Crystal & System & Method & Remark & Result \\
\hline
homogeneous gas reaction of MoO₃ with CO yielding MoO₂ and CO₂ by transfer of an oxygen atom & - & ωB97M-V//ωB97X-D3(BJ) & this method missed its lab check on activation energies & H(TS) − H(separated reactants) at 298 K on the triplet (S = 1) surface 143.7 kJ mol⁻¹ \\
wurtzite-structure AlN with 8.33% of its cation sites occupied by Ga & zero pressure, single Al₄₄Ga₄N₄₈ SQS realization, uniform (no nucleation or domain walls) switching through the layered hexagonal structure & r2SCAN+rVV10 & this method missed its lab check; real films switch at far lower fields & ideal coercive field from the steepest point of the switching energy profile, forward 34.2 MV/cm; intrinsic coercive field from the maximum slope of the switching path, backward 34.1 MV/cm \\
amorphous SiO2 on amorphous InGaZnO4 & O atom (bonded to 1 Si at 1.59 Å and 1 In at 2.00 Å with an angle of 144°; 2.6 Å from the defect's centre; 1.1 Å into the amorphous SiO2 from the interface) at an O vacancy (charge +2; 1.3 Å into the amorphous InGaZnO4 from the interface) in a stack & PBEsol ΔSCF on HSE06 geometries & atoms' shifts narrowly missed their lab check; one small model of the interface; includes a wider rearrangement of the stack; atoms move off their sites; includes this model's interface dipole; not converged with the cell's size & O 1s chemical shift from the average binding energy in the bulk-like region of the amorphous InGaZnO₄ in the absence of the defect 0.53 eV; O 1s ΔBE (initial-state part, ref. mean BE inside a-InGaZnO₄ without the defect) -0.46 eV \\
elementary step CH₂CH* + * → CH₂* + CH* on Si-terminated NiSi₂(111) & - & r2SCAN+rVV10//rev-vdW-DF2 & the same calculation in rev-vdW-DF2 missed its lab check & Ea from the adsorbed reactant 2.17 eV \\
gas-phase fragmentation of the rearranged SnCl₃(O₂CH)⁺ cation to Cl⁺ and neutral SnCl₂(O₂CH) & - & ωB97M-V//ωB97X-D3(BJ) & not checked against measurements & dissociation energy at 0 K 5.96 eV \\
tetragonal (P42/nmc) HfO2 with Sn on 6.25% of the cation sites & clamped to the polar phase's (111) plane at 0% biaxial strain, in its own lowest orientation, one quasi-random Hf30Sn2O64 cell & PBEsol & the same calculation in r2SCAN+rVV10 missed its lab check; the tetragonal cell is distorted, and is tetragonal only on average & mean static dielectric constant at fixed strain 65.6; static εzz at fixed strain, z along the film normal and the fourfold axis at about 55° to z 73.9; lowest principal static κ at fixed strain 18.4; intermediate principal component of the static permittivity tensor (clamped) 78.4; highest principal component of the static clamped-strain permittivity 100.1 \\
(001)-oriented SrTiO₃/CaZrO₃ perovskite superlattice & 1 and 1 cation planes in turn, stress-free, space group Pc, pseudocubic axes a ≤ b & r2SCAN+rVV10 & not checked against measurements; the cell is polar, so this may be a frozen ferroelectric's response; omits the quantum motion that keeps real SrTiO3 non-polar & ionic contribution to the polarization based on formal charges 20.2 μC/cm2 \\
one Ta atom on suspended single-layer 1H-WS₂ with two adjacent S2 double vacancies, each an empty column & at its final position after adsorption & r2SCAN+rVV10 & this method missed its lab check & perpendicular distance from the mid-plane of the sheet 1.68 Å \\
otherwise uncovered (101̄0) surface of AlN & reaction NH2* → NH* + H* (decomposition of an adsorbed fragment; the group's H moves to a surface N atom that is three or more bonds from its site, and its N atom bonds to a surface Al atom that is two bonds from its site) at two bonded surface atoms (Al-NH2 and N-H), lateral cell area of 1.23 nm² & r2SCAN+rVV10 & - & zero-point correction to the activation barrier (from an intermediate) -0.15 eV \\
clean (0001) surface of ruthenium in comparison with amorphous Ta₂O₅ bearing 4.7 OH per square nanometer & initial uptake of bis(cyclopentadienyl)ruthenium with no inhibitor, precursor partial pressure 10 Pa & transition-state theory on optB88-vdW//r2SCAN+rVV10 (no better than guessing on published processes) & r2SCAN+rVV10 missed its lab check on sticking probabilities; first steps on ideal surfaces, not a film's selectivity; one patch of a glass that a learned potential made; the slab has a lower form; this approach missed its lab check on selectivity; uptake on Ru(0001) may be too high & decadic logarithm of the uptake rate ratio r(Ru(0001))/r(Ta₂O₅) at 250 °C 9.3; decadic logarithm of the uptake rate ratio r(Ru(0001))/r(Ta₂O₅) at 350 °C 7.8 \\
Rh(CH₂CHCH₂) adsorbate on Si-terminated RhSi(011) with the MnP structure (lattice axes b < a < c) & - & RPBE//rev-vdW-DF2 & the same calculation in rev-vdW-DF2 missed its lab check & formation energy E_f with respect to solid rhodium and gaseous CH₄ and H₂ 2.82 eV \\
amorphous InGaZnO₄ quenched at 270 K/ps & Ga atom (bonded to 4 O; 3.51 Å from the defect) at an O vacancy (charge +2; the missing O was bonded to 2 In and 2 Zn; nearest metals In at 2.2 Å, In at 2.4 Å, Zn at 2.7 Å, Zn at 2.9 Å and Zn at 3.1 Å) & r2SCAN & not checked against measurements; a learned potential made the glass; without the cell's charged background, about 0.2 eV higher per unit of positive charge; with the core hole its sign may differ & initial-state Ga 1s core-level binding energy shift relative to the Ga average in the defect-free film 0.33 eV; change in the atom's initial-state Ga 1s binding energy on introducing the defect 0.47 eV \\
gas-phase reaction Cu(allyl)2 → Cu(allyl) + allyl & - & a collision-limit estimate on PBE0-D3(BJ) & not checked against measurements & upper-limit estimate of log10(k∞ / s⁻¹) at T = 200 °C 2.7; upper-limit estimate of log10(k∞ / s⁻¹) at T = 300 °C 5.5; upper-limit estimate of log10(k∞ / s⁻¹) at T = 400 °C 7.4 \\
pseudomorphic Nb on clean cubic TaN(100) & - & rev-vdW-DF2 & the same calculation in r2SCAN+rVV10 missed its lab check on wetting; a layer relaxed to another structure in this method; a soft, vacancy-free slab, unlike the real crystal; the slab's layers can slide, which moves energies by 0.2 eV & energy per atom to add ML 3, referenced to strain-free bulk metal -0.03 eV \\
clean (100) surface of TiN & reaction [C2H5O]* + HfCl4 → Cl* + [C2H5O]HfCl3 at a full inhibitor layer of ethanol (bound by EtOH → C2H5O* + ½ H2; 6.7 per nm²), 1.78 nm² slab cell, gas phase at 10 Pa & transition-state theory on r2SCAN+rVV10 & not checked against measurements; from a constrained structure, not a true saddle; the constraint may raise the top; with estimated vibrations & log10(A / s⁻¹) for the reaction from the adsorbed state at 250 °C 12.7; common logarithm of the forward reaction rate coefficient (per second, from the adsorbed state) at 250 °C -2.9 \\
the gas-phase dissociative ionization e⁻ + BH2Ph → BHPh + H⁺ + 2 e⁻ & - & B2GP-PLYP-D3(BJ)//ωB97X-D3(BJ) & not checked against measurements & thermochemical onset at 0 K 18.01 eV \\